formula; space group; case; method; lattice constant a [Å]; unit-cell parameter b [Å]; cell length c [Å]; mass density [g/cm³]; nearest-neighbor distance averaged over all atoms [Å]
orthorhombic MnCo2NiAl4; Pmmm, #47; Pmmm-type ordering; PBEsol; 2.821; 5.672; 5.785; 6.090; 2.457